1. excess Mn atom in non-crystalline HfSiO4, net charge +1, mean of per-cell minimum-energy sites: r²SCAN (remark: this method missed its lab check; a learned potential made the glass; charge or spin leaves the guest in some cells) shortest interatomic distance from Mn 1.97 Å